Computed values

Task: estimate the PBE+D3(BJ) result for 3R-MoSSe (R3m).
Answer: formation energy from the elements -0.84 eV atom⁻¹

Q: What does MACE-MPA-0 (machine-learned potential) give for Ge2SnSiO8 (P1)?
A: The formation energy from the elements is -2.01 eV atom⁻¹.

Task: estimate the MACE-MPA-0 (machine-learned potential) result for Sn₄Sr (Cmcm).
Answer: formation energy from the elements -0.33 eV atom⁻¹

Q: What does r2SCAN+D3(BJ) give for ordered Sb₂Se₀.₅Te₂.₅ (C2/m)?
A: The formation energy from the elements is -0.16 eV atom⁻¹.

Q: What does PET-MAD-S 1.6 (machine-learned potential) give for C₂SiZr (Pmc2₁)?
A: The formation energy from the elements is -0.22 eV atom⁻¹.

Q: What does r2SCAN+D3(BJ) give for MoS₆TaW (Cm)?
A: The formation energy from the elements is -1.11 eV atom⁻¹.

Task: estimate the DFT-PBE result for La₂NiSi₃ (P-6m2) (remark: doubtful: it includes the strain energy of another functional's geometry).
Answer: formation energy from the elements -0.65 eV atom⁻¹

Task: estimate the DFT (LDA) result for Se₄SnTi (P2/m) (remark: doubtful: it includes the strain energy of another functional's geometry).
Answer: formation energy from the elements -0.72 eV atom⁻¹

Task: estimate the DFT-r2SCAN result for a freestanding sheet of BiOS₂Sb.
Answer: formation energy from the elements -0.66 eV atom⁻¹

Task: estimate the WC result for As₂GaIn₅P₄ (Pm) (remark: doubtful: it includes the strain energy of another functional's geometry).
Answer: formation energy from the elements -0.20 eV atom⁻¹

Q: What does rVV10 give for Ge4STe2Se (Pm)?
A: The formation energy from the elements is -0.18 eV atom⁻¹.

Task: estimate the DFT-PBE result for AgCu₂Sn (Pmn2₁) (remark: doubtful: it includes the strain energy of another functional's geometry).
Answer: formation energy from the elements 0.14 eV atom⁻¹

Q: What does PET-MAD-S 1.6 (machine-learned potential) give for CsKRb2Zr2F12 (P3m1)?
A: The formation energy from the elements is -3.70 eV atom⁻¹.

Task: estimate the PET-OMAD-S (machine-learned potential) result for Pt₃S₂Se₄ (C2/m) (remark: doubtful: it includes the strain energy of another functional's geometry).
Answer: formation energy from the elements -0.40 eV atom⁻¹

Task: estimate the MACE-MPA-0 (machine-learned potential) result for ordered In₀.₅Ga₀.₅AlO₃ (R3).
Answer: formation energy from the elements -2.46 eV atom⁻¹

Q: What does DFT-PBEsol give for HfMoN₂ (P-6)?
A: The formation energy from the elements is -1.24 eV atom⁻¹.

Task: estimate the DFT-r2SCAN result for Ge₆VW₂ (C2/m).
Answer: formation energy from the elements 0.04 eV atom⁻¹

Task: estimate the DFT-PBEsol result for Ni4Fe3Pt (I4/mmm).
Answer: formation energy from the elements -0.08 eV atom⁻¹

Task: estimate the DFT (LDA) result for Cd3F2Br4 (I4/mmm).
Answer: formation energy from the elements -1.37 eV atom⁻¹

Q: What does PET-OMat-S (machine-learned potential) give for C₃Hf₂NZr₂ (R-3m)?
A: The formation energy from the elements is -1.22 eV atom⁻¹.

Task: estimate the DFT-PBEsol result for AlN₂Y (R3m) (remark: doubtful: it includes the strain energy of another functional's geometry).
Answer: formation energy from the elements -1.27 eV atom⁻¹

Task: estimate the DFT-r2SCAN result for Al₉BaNi₂ (P6/mmm) (remark: doubtful: it includes the strain energy of another functional's geometry).
Answer: formation energy from the elements -0.40 eV atom⁻¹

Task: estimate the DFT-PBEsol result for a sheet of As2Sb2SeTeS4.
Answer: formation energy from the elements -0.12 eV atom⁻¹

Q: What does LAK give for Cd₃Nb₂P₃Sb (R3m) (remark: doubtful: it includes the strain energy of another functional's geometry)?
A: The formation energy from the elements is -0.02 eV atom⁻¹.

Q: What does DFT (LDA) give for ordered ScAl₀.₅Ga₀.₅O₃ (R3) (remark: doubtful: it includes the strain energy of another functional's geometry)?
A: The formation energy from the elements is -3.34 eV atom⁻¹.

Task: estimate the DFT-PBEsol result for ordered Tl₂CTe₀.₅Se₀.₂₅S₀.₂₅ (R3m).
Answer: formation energy from the elements 0.86 eV atom⁻¹

Q: What does PET-OMAD-S (machine-learned potential) give for SiGe3 (P3m1)?
A: The formation energy from the elements is 0.01 eV atom⁻¹.

Q: What does DFT-PBEsol give for AsNbO₁₀SbTa (Amm2) (remark: doubtful: it includes the strain energy of another functional's geometry)?
A: The formation energy from the elements is -1.88 eV atom⁻¹.

Task: estimate the DFT-r2SCAN result for BiCsMo₂O₈ (P-3m1).
Answer: formation energy from the elements -2.07 eV atom⁻¹

Q: What does MACE-MPA-0 (machine-learned potential) give for 1T-PtSe₂ (remark: doubtful: it includes the strain energy of another functional's geometry)?
A: The formation energy from the elements is -0.35 eV atom⁻¹.

Task: estimate the DFT-r2SCAN result for ScTaMnCo (P4mm).
Answer: formation energy from the elements -0.09 eV atom⁻¹

Task: estimate the SevenNet-l3i5 (machine-learned potential) result for PbAl2O4 (Ama2).
Answer: formation energy from the elements -2.50 eV atom⁻¹